When the aqueous cleavage of the Ge-Si bond of GeH2(SiH3)-SiH3 (a cluster model of SiGe) by HF with acetic acid (3 further explicit waters, etchant at 1 mol/L, its parts already together, direct path with no adduct) is calculated with r2SCAN-D4/SMD//B3LYP-D4 (remark: this method missed its lab check; the change with temperature is unreliable; ωB97M-V's barriers for Ge and SiGe are far above those from measured etch rates), the log10 of the Eyring rate per bond in s⁻¹ (80 °C, 1 mol/L of preassociated etchant) is -12.3. When O-deficient, Mn-doped monoclinic ZrO2 (P21/c), 3.12% of cation sites holding Mn and 1.56% of O sites empty for charge neutrality (fully relaxed, single Zr31MnO63 SQS) is calculated with HSE06 (remark: not checked against measurements), the theoretical band gap (counting any defect levels) is 3.51 eV.